When Sc9Ru4Rh3 in Pm-3m is calculated with r2SCAN meta-GGA, the E_form is -0.68 eV atom⁻¹.